compound & space group & functional & bulk elastic modulus [GPa] \\
\hline
LiAgAl2Te4 & I-42m & PBEsol & 40 \\
TiV₃Rh₂Pt₂ & Fmmm, orthorhombic & PBEsol & 251 \\
ZnCdSb₄ & Pc, monoclinic & PET-OMat-S (machine-learned potential) & 33 \\
RhBiS & P213 & r²SCAN & 119 \\
Al₂PAs & R3̄m, rhombohedral & PET-OMat-S (machine-learned potential) & 66 \\
Cd5S2Se2Te & Imm2 & PET-MAD-S 1.6 (machine-learned potential) & 50 \\
PtAg₅ & P6̄m2, hexagonal & PBEsol & 142 \\
ZnSiAsSb & Cc, monoclinic & PET-MAD-S 1.6 (machine-learned potential) & 60 \\
Hf₄RhZn & P4/mmm, tetragonal & MACE-MPA-0 (machine-learned potential) & 141 \\
LaCuZnGa2 & I-4m2 & HSE06 & 80 \\
AgZnCl₃ & Cmc2₁, orthorhombic & vdW-DF2 & 20 \\
ScAlSi & I4₁md, tetragonal & SevenNet-l3i5 (machine-learned potential) & 95 \\